Calculated properties

When TiRbBr3 [P63/mmc, No. 194] is calculated with DFT-r2SCAN, the magnetic moment is 0.00 μB/atom.